carlfriesite (CaTe3O8); HSE06 hybrid DFT; computed Eg^dir 3.78 eV; computed fundamental gap including spin–orbit effects 3.63 eV